First-principles data

[HSE03] CdAg2SiS3Te in Cm, (001) in-plane biaxial strain of +1.6%: calculated direct band gap = 1.475 eV
[HSE06+D3] CH6F6N3Sb in R-3m: calculated direct band gap = 4.716 eV
[HSE06+D3] Rn in P63/mmc: calculated direct band gap = 6.068 eV, hole effective mass (harmonic mean over directions) = 1.682 m_e, shear modulus (VRH average) = 0.99 GPa, E_VRH = 2.49 GPa, elastic stiffness coefficient c11 = 3.21 GPa, elastic stiffness coefficient c12 = 1.17 GPa
[rev-vdW-DF2] Ga4TeSe3 in Cm: calculated direct band gap = 0.499 eV
[LC-ωPBE] Sn2Zr2S7Se in Cm: calculated direct band gap = 5.594 eV
[r2SCAN0] RbKCu4Cl4I2 in Pm, +4.5% biaxial strain in the (100) plane, other dimensions held: calculated direct band gap = 4.302 eV
[DFT (PBEsol)] AlCsS2 in C2/c, uniaxially strained by -2.25% along [010], zero transverse strain: calculated direct band gap = 3.559 eV
[HSE06 hybrid DFT] Mg2SiS4 in P-3m1, uniaxially strained by -1% along [11-20]: calculated direct band gap = 3.386 eV, hole effective mass (harmonic mean over directions) = 1.449 m_e, total energy per atom referenced to zero strain = 0.111 meV per atom, uniaxial tensile stress (negative in compression) = -0.609 GPa
[HSE06+D3] Al6Te2Se3S in P3m1, (0001) in-plane biaxial strain of +2%: calculated direct band gap = 2.097 eV, hole effective mass (harmonic mean over directions) = 0.563 m_e, total energy per atom referenced to zero strain = 6.797 meV per atom, average in-plane stress (σxx + σyy)/2 (tensile > 0) = 2.027 GPa
[HSE12s] Al2HgPo4 in I-4, (001) in-plane biaxial strain of +3%: calculated direct band gap = 0.815 eV
[r2SCAN+D4] C6H16ClN in P31c, at 0.5 GPa: calculated direct band gap = 6.636 eV
[vdW-DF-C09] SnNa2BrI3 in I4mm, pressurized to 1.5 GPa: calculated direct band gap = 0.650 eV
[DFT-LDA] BaSiSb2O8 in C2/m, in the BaSiP2O8 lattice: calculated direct band gap = 1.409 eV
[DFT-LDA] zinc(II) selenide (ZnSe) in P63mc: calculated direct band gap = 1.173 eV; vs experiment: ZnSe (F-43m): band gap 2.69 eV
[HSE06+D3] Ga5Al3Se5S3 in P3m1, -0.75% uniaxial strain along [1-100]: calculated direct band gap = 2.476 eV, total energy per atom referenced to zero strain = 0.493 meV per atom, uniaxial tensile stress (negative in compression) = -0.776 GPa
[DFT (PBEsol)] CF-type calcium monoaluminate, pressurized to 12 GPa: calculated direct band gap = 4.833 eV
[HSE06 hybrid DFT] SnCdPb2S4 in P4mm, (001) in-plane biaxial strain of +1.5%: calculated direct band gap = 0.456 eV
[r2SCAN meta-GGA] Pb2Mg3S4Se in R3m: calculated direct band gap = 1.395 eV
[M06-SX] Cd2Pb4TeSSe4 in C2, +1.6% equibiaxial strain in (100), other strain components zero: calculated direct band gap = 1.386 eV
[WC] LuMg2SbO6 in R3, in the Mg2ScSbO6 lattice: calculated direct band gap = 3.623 eV
[PBE0] SnPb2I6 in R-3m: calculated direct band gap = 3.304 eV
[HSE06+D3] AlPSiS in P3m1: calculated direct band gap = 2.865 eV, shear modulus (VRH average) = 19.75 GPa, E_VRH = 49.47 GPa, elastic stiffness coefficient c11 = 145.2 GPa, elastic stiffness coefficient c12 = 30.75 GPa, elastic stiffness coefficient c13 = 7.37 GPa
[WC] GeC2N4 in Pn-3m: calculated direct band gap = 4.350 eV
[HSE06 hybrid DFT] Li4Cl2IBr in I-4: calculated direct band gap = 5.839 eV